With r2SCAN meta-GGA, we obtain for O9P2Zr2 (#64) (at 600 K) a κL along a of 3.2 W/(m·K), a lattice thermal conductivity along the b axis of 2.7 W/(m·K) and a LTC along the c-axis of 2.8 W/(m·K).
With r2SCAN meta-GGA, we obtain for La6MgGe2S14 (P3) (at 300 K) a κL along a of 1.9 W/(m·K), a lattice thermal conductivity along the b axis of 1.9 W/(m·K) and a LTC along the c-axis of 2.5 W/(m·K).
With r2SCAN+rVV10, we obtain for Ba3SeS2 (Immm) (at 300 K) a κL along a of 5.2 W/(m·K), a lattice thermal conductivity along the b axis of 5.5 W/(m·K) and a LTC along the c-axis of 5.0 W/(m·K).
With r2SCAN+rVV10, we obtain for CuAlBr4 (P-42c) (at 300 K) a phonon thermal conductivity (κph) of 0.74 W/(m·K), a lattice thermal conductivity κ_pure of isotopically pure material of 0.74 W/(m·K), a lattice thermal conductivity κL for 100 nm grains of 0.61 W/(m·K), a lattice thermal diffusivity of 0.53 mm²/s, a CV of 1.40 MJ/(m³ K) and an anharmonic phonon linewidth as a percentage of phonon frequency (weighted by heat capacity) of 3.9.
With r2SCAN meta-GGA, we obtain for Mg2O6RuZn (#146) (at 600 K) a κL along a of 1.8 W/(m·K), a lattice thermal conductivity along the b axis of 1.8 W/(m·K) and a LTC along the c-axis of 1.6 W/(m·K).
Calculations on P2S6Sr2 (#14) (at 600 K) with r2SCAN meta-GGA yield a phonon thermal conductivity (κph) of 0.91 W/(m·K), a lattice thermal conductivity κ_pure of isotopically pure material of 0.91 W/(m·K), a lattice thermal conductivity κL for 100 nm grains of 0.75 W/(m·K), a lattice thermal diffusivity of 0.55 mm²/s, a CV of 1.64 MJ/(m³ K) and an anharmonic phonon linewidth as a percentage of phonon frequency (weighted by heat capacity) of 5.2.
Calculations on diaspore (AlHO2) (at 600 K) with r2SCAN meta-GGA yield a κL along a of 9.5 W/(m·K), a lattice thermal conductivity along the b axis of 19 W/(m·K) and a LTC along the c-axis of 9.3 W/(m·K).
Calculations on CaO5Ti2 (#55) (at 600 K) with r2SCAN meta-GGA yield a κL along a of 1.6 W/(m·K), a lattice thermal conductivity along the b axis of 2.9 W/(m·K) and a LTC along the c-axis of 2.3 W/(m·K).
Calculations on MAB phase AlB2Mn2 (at 600 K) with r2SCAN meta-GGA (remark: metallic, and in good metals electrons carry most of the heat; the lattice part leaves out scattering by electrons, so may be too high) yield a phonon thermal conductivity (κph) of 15 W/(m·K), a lattice thermal conductivity κ_pure of isotopically pure material of 15 W/(m·K), a lattice thermal conductivity κL for 100 nm grains of 11 W/(m·K), a lattice thermal diffusivity of 3.8 mm²/s, a CV of 3.95 MJ/(m³ K) and an anharmonic phonon linewidth as a percentage of phonon frequency (weighted by heat capacity) of 1.4.
With r2SCAN meta-GGA, we obtain for N4Ti3Zr (#221) (at 600 K) (remark: metallic, and in good metals electrons carry most of the heat; by r2SCAN, their part is 33 W/(m K) at 300 K; the lattice part leaves out scattering by electrons, so may be too high) a phonon thermal conductivity (κph) of 11 W/(m·K), a lattice thermal conductivity κ_pure of isotopically pure material of 11 W/(m·K), a lattice thermal conductivity κL for 100 nm grains of 6.9 W/(m·K), a lattice thermal diffusivity of 2.8 mm²/s, a CV of 3.76 MJ/(m³ K) and an anharmonic phonon linewidth as a percentage of phonon frequency (weighted by heat capacity) of 3.9.
With r2SCAN meta-GGA, we obtain for monoclinic LiYO2 (P21/c) (at 300 K) a phonon thermal conductivity (κph) of 7.1 W/(m·K), a lattice thermal conductivity κ_pure of isotopically pure material of 7.1 W/(m·K), a lattice thermal conductivity κL for 100 nm grains of 4.9 W/(m·K), a lattice thermal diffusivity of 2.8 mm²/s, a CV of 2.51 MJ/(m³ K) and an anharmonic phonon linewidth as a percentage of phonon frequency (weighted by heat capacity) of 2.1.
Calculations on 2-MnP4 (at 300 K) with r2SCAN meta-GGA yield a κL along a of 62 W/(m·K), a lattice thermal conductivity along the b axis of 54 W/(m·K) and a LTC along the c-axis of 55 W/(m·K).